We ran ωB97M-V/SMD//B3LYP-D4 on the aqueous cleavage of the Ti-O bond of Ti(OH)3-OTi(OH)3 (a cluster model of TiO2) by water (no further explicit waters, etchant at 1 mol/L, hydrolysis) (remark: this method missed its lab check; the change with temperature is unreliable; the metal has fewer neighbors than in many solids, so may react far more easily than its film; the metal may hold too few waters; ωB97M-V's barriers on metals are below measured ones; forms with a further bridge, which can be much lower, were left out) and found that its Gibbs energy barrier at 80 °C (largest rise from the reactants or any minimum reached first) is 51.7 kJ/mol, its log10 of the Eyring rate per bond in s⁻¹ (80 °C, in pure water) is 5.2, its Gibbs energy barrier at 160 °C (largest rise from the reactants or any minimum reached first) is 60.1 kJ/mol and its log10 of the Eyring rate per bond in s⁻¹ (160 °C, in pure water) is 5.7. We ran ωB97M-V/SMD//B3LYP-D4 on H3PO4-assisted hydrolysis of the Ge–Ge bond in the germanium cluster model Ge(OH)3-GeH3 in aqueous solution (3 additional explicit water molecules, 1 M etchant, associative mechanism) (remark: this method missed its lab check; the change with temperature is unreliable; ωB97M-V's barriers for Ge and SiGe are far above those from measured etch rates) and found that its Gibbs energy barrier at 80 °C (largest rise from the reactants or any minimum reached first) is 174.6 kJ/mol, its log10 of the Eyring rate per bond in s⁻¹ (80 °C, 1 mol/L of etchant) is -13.0, its Gibbs energy barrier at 160 °C (largest rise from the reactants or any minimum reached first) is 192.8 kJ/mol and its log10 of the Eyring rate per bond in s⁻¹ (160 °C, 1 mol/L of etchant) is -10.3. When the wet-etch step in which aqueous OH⁻ with N(CH3)4⁺ cleaves the Ge-Ge bond of Ge(OH)3-GeH3 (cluster model of Ge) (3 additional explicit water molecules, 1 M preassociated etchant, associative pathway) is calculated with ωB97M-V/SMD//B3LYP-D4 (remark: this method missed its lab check; the change with temperature is unreliable; ωB97M-V's barriers for Ge and SiGe are far above those from measured etch rates), the Gibbs energy barrier at 80 °C (largest rise from the reactants or any minimum reached first) is 80.6 kJ/mol and the log10 of the Eyring rate per bond in s⁻¹ (80 °C, 1 mol/L of preassociated etchant) is 0.9. When the Si-H bond of SiH(SiH3)2-H, a model cluster for silicon, oxidized by aqueous H2O2 in the presence of HF (one-step oxidation by 1 molar preassociated etchant with 3 added explicit waters) is calculated with ωB97M-V/SMD//B3LYP-D4 (remark: this method missed its lab check; the change with temperature is unreliable), the Gibbs energy barrier at 80 °C (largest rise from the reactants or any minimum reached first) is 155.2 kJ/mol and the log10 of the Eyring rate per bond in s⁻¹ (80 °C, 1 mol/L of preassociated etchant) is -10.1. We ran ωB97M-V/SMD//B3LYP-D4 on the Si–F bond-breaking reaction of Si(OH)3-F with water in the aqueous phase (no added explicit water, 1 mol L⁻¹ etchant, associative reaction path) (remark: this method missed its lab check; the change with temperature is unreliable) and found that its Gibbs energy barrier at 80 °C (largest rise from the reactants or any minimum reached first) is 136.0 kJ/mol, its log10 of the Eyring rate per bond in s⁻¹ (80 °C, in pure water) is -7.2, its Gibbs energy barrier at 160 °C (largest rise from the reactants or any minimum reached first) is 144.6 kJ/mol and its log10 of the Eyring rate per bond in s⁻¹ (160 °C, in pure water) is -4.5. We ran ωB97M-V/SMD//B3LYP-D4 on the breaking of the Si–C bond in SiF3-C(SiH3)3 (model cluster for SiC or SiCO) by aqueous HF (3 additional explicit water molecules, 1 M etchant, associative mechanism) (remark: this method missed its lab check; the change with temperature is unreliable) and found that its Gibbs energy barrier at 80 °C (largest rise from the reactants or any minimum reached first) is 139.2 kJ/mol and its log10 of the Eyring rate per bond in s⁻¹ (80 °C, 1 mol/L of etchant) is -7.7. When Ge-Ge bond cleavage by HF in the germanium cluster model Ge(GeH3)(OH)2-GeH3 in water (4 additional explicit water molecules, 1 M etchant, associative mechanism) is calculated with ωB97M-V/SMD//B3LYP-D4 (remark: this method missed its lab check; the change with temperature is unreliable; ωB97M-V's barriers for Ge and SiGe are far above those from measured etch rates), the Gibbs energy barrier at 80 °C (largest rise from the reactants or any minimum reached first) is 141.6 kJ/mol and the log10 of the Eyring rate per bond in s⁻¹ (80 °C, 1 mol/L of etchant) is -8.1. When Si–O bond cleavage in SiF3-OSiH3 (a cluster model of SiO2) by NH3 in aqueous solution (3 additional explicit water molecules, 1 M etchant, associative mechanism) is calculated with ωB97M-V/SMD//B3LYP-D4 (remark: this method missed its lab check; the change with temperature is unreliable; another of the molecules may react from a side branch more easily), the Gibbs energy barrier at 80 °C (largest rise from the reactants or any minimum reached first) is 43.5 kJ/mol and the log10 of the Eyring rate per bond in s⁻¹ (80 °C, 1 mol/L of etchant) is 6.4. We ran ωB97M-V/SMD//B3LYP-D4 on the breaking of the Ti-O bond in a cluster model of TiO2, Ti(OH)3-OTi(OH)3, on reaction with OH⁻ in the aqueous phase (6 more waters included explicitly, 1 mol dm⁻³ etchant, proceeds by hydrolysis) (remark: this method missed its lab check; the change with temperature is unreliable; the metal has fewer neighbors than in many solids, so may react far more easily than its film; the metal may hold too few waters; ωB97M-V's barriers on metals are below measured ones; forms with a further bridge, which can be much lower, were left out) and found that its Gibbs energy barrier at 80 °C (largest rise from the reactants or any minimum reached first) is 37.5 kJ/mol and its log10 of the Eyring rate per bond in s⁻¹ (80 °C, 1 mol/L of etchant) is 7.3. We ran ωB97M-V/SMD//B3LYP-D4 on the aqueous cleavage of the Ga-As bond of Ga(OH)2(H2O)-AsH2 (a cluster model of GaAs) by HF (4 further explicit waters, etchant at 1 mol/L, a path on which the metal first binds the new group) (remark: this method missed its lab check; the change with temperature is unreliable; the metal has fewer neighbors than in many solids, so may react far more easily than its film; the metal may hold too few waters; ωB97M-V's barriers on metals are below measured ones) and found that its Gibbs energy barrier at 80 °C (largest rise from the reactants or any minimum reached first) is 82.5 kJ/mol and its log10 of the Eyring rate per bond in s⁻¹ (80 °C, 1 mol/L of etchant) is 0.7. We ran ωB97M-V/SMD//B3LYP-D4 on aqueous Si–N cleavage of the Si(NH2)2F-N(SiH3)2 cluster model of SiN_x with water as the reactant and H3PO4 as the promoter (3 additional explicit water molecules, 1 M etchant, associative mechanism) (remark: this method missed its lab check; the change with temperature is unreliable; probably overstates the barrier, as another protonated group would leave first; counts from a minimum that may not be reached; ωB97M-V's Si-N barriers are far below those from measured etch rates) and found that its Gibbs energy barrier at 80 °C (largest rise from the reactants or any minimum reached first, even off the path) is 38.8 kJ/mol and its Gibbs energy barrier at 160 °C (largest rise from the reactants or any minimum reached first, even off the path) is 53.2 kJ/mol. When In–O bond cleavage in In(OH)F(H2O)-OIn(OH)2(H2O) (a cluster model of In2O3) by HCl in aqueous solution (extra explicit H2O: 3, etchant: 1 mol/L, preassociated, pathway: metal binds incoming ligand first) is calculated with ωB97M-V/SMD//B3LYP-D4 (remark: this method missed its lab check; the change with temperature is unreliable; the metal has fewer neighbors than in many solids, so may react far more easily than its film; the metal may hold too few waters; ωB97M-V's barriers on metals are below measured ones; forms with a further bridge, which can be much lower, were left out), the Gibbs energy barrier at 80 °C (largest rise from the reactants or any minimum reached first) is 41.1 kJ/mol and the log10 of the Eyring rate per bond in s⁻¹ (80 °C, 1 mol/L of preassociated etchant) is 6.8. When the aqueous cleavage of the Si-O bond of Si-OH at a bridgehead of the cage Si(OSiH2O)3SiH (a cluster model of SiO2) by OH⁻ (3 additional explicit water molecules, 1 M etchant, associative mechanism) is calculated with ωB97M-V/SMD//B3LYP-D4 (remark: this method missed its lab check; the change with temperature is unreliable), the Gibbs energy barrier at 80 °C (largest rise from the reactants or any minimum reached first) is 70.6 kJ/mol and the log10 of the Eyring rate per bond in s⁻¹ (80 °C, 1 mol/L of etchant) is 2.4. We ran ωB97M-V/SMD//B3LYP-D4 on the Ge–H oxidation reaction of Ge(GeH3)3-H (a model cluster for germanium) with the ClO⁻ ion in aqueous solution (+3 explicit H2O, 1 M etchant, 1-step oxidation) (remark: this method missed its lab check; the change with temperature is unreliable; B3LYP-D4 and ωB97M-V disagree, so the saddle may be misplaced; only the oxidant's O transfer was searched, and its Cl transfer may be much faster; ωB97M-V's barriers for Ge and SiGe are far above those from measured etch rates) and found that its Gibbs energy barrier at 80 °C (largest rise from the reactants or any minimum reached first) is 117.6 kJ/mol and its log10 of the Eyring rate per bond in s⁻¹ (80 °C, 1 mol/L of etchant) is -4.5. When the reaction of the F⁻ ion with Si(SiH3)3-H (a cluster model of Si) in water that breaks the Si-H bond (2 additional explicit water molecules, 1 M etchant, associative mechanism) is calculated with ωB97M-V/SMD//B3LYP-D4 (remark: this method missed its lab check; the change with temperature is unreliable), the Gibbs energy barrier at 80 °C (largest rise from the reactants or any minimum reached first) is 108.5 kJ/mol and the log10 of the Eyring rate per bond in s⁻¹ (80 °C, 1 mol/L of etchant) is -3.2. When the aqueous cleavage of the Si-O bond of Si(CH=CH2)(CH3)2-OSiH3 (a cluster model of a silylated oxide or low-k film) by HF2⁻ (3 further explicit waters, etchant at 1 mol/L, associative path) is calculated with ωB97M-V/SMD//B3LYP-D4 (remark: this method missed its lab check; the change with temperature is unreliable), the Gibbs energy barrier at 80 °C (largest rise from the reactants or any minimum reached first) is 85.7 kJ/mol and the log10 of the Eyring rate per bond in s⁻¹ (80 °C, 1 mol/L of etchant) is 0.2. We ran ωB97M-V/SMD//B3LYP-D4 on the aqueous oxidation of the Ge-Ge bond of Ge(OH)2F-GeH3 (a cluster model of germanium) by peracetic acid (3 further explicit waters, etchant at 1 mol/L, multistep oxidation) (remark: this method missed its lab check; the change with temperature is unreliable; probably too high, as this functional overestimates saddles with a long O-O bond; ωB97M-V's barriers for Ge and SiGe are far above those from measured etch rates) and found that its Gibbs energy barrier at 80 °C (largest rise from the reactants or any minimum reached first) is 119.5 kJ/mol and its log10 of the Eyring rate per bond in s⁻¹ (80 °C, 1 mol/L of etchant) is -4.8. When the aqueous reaction ZrF3-OSi(OH)3 + HCl (Zr–O cleavage, Zr silicate cluster model) (extra explicit H2O: 3, etchant: 1 mol/L, preassociated, pathway: metal binds incoming ligand first) is calculated with ωB97M-V/SMD//B3LYP-D4 (remark: this method missed its lab check; the change with temperature is unreliable; the metal has fewer neighbors than in many solids, so may react far more easily than its film; the metal may hold too few waters; ωB97M-V's barriers on metals are below measured ones; forms with a further bridge, which can be much lower, were left out), the Gibbs energy barrier at 80 °C (largest rise from the reactants or any minimum reached first) is 40.4 kJ/mol and the log10 of the Eyring rate per bond in s⁻¹ (80 °C, 1 mol/L of preassociated etchant) is 6.9. We ran ωB97M-V/SMD//B3LYP-D4 on reaction of aqueous HF and H3O⁺ with the B(NH2)2–NHB(NH2)2 cluster (BN model) breaking the B–N bond (3 additional explicit water molecules, 1 M preassociated etchant, associative pathway) (remark: this method missed its lab check; the change with temperature is unreliable; probably overstates the barrier, as another protonated group would leave first) and found that its Gibbs energy barrier at 80 °C (largest rise from the reactants or any minimum reached first) is 74.4 kJ/mol and its log10 of the Eyring rate per bond in s⁻¹ (80 °C, 1 mol/L of preassociated etchant) is 1.9.